When neutral Cd on the Zn site in Cd2 S3 Zn1 [Cmc2$_1$] (simulation box of 24 atoms) is calculated with PBE, the average outward displacement of the defect's nearest neighbors is 0.150 Å and the maximum host-atom displacement is 0.174 Å.
When the neutral Pt self-interstitial in Ge1 Pd1 Pt1 Si1 [Pmc2$_1$] (32-atom supercell, referenced to the pure elements) is calculated with optB88-vdW (remark: doubtful: it includes the strain energy of another functional's geometry), the formation energy is 2.1 eV.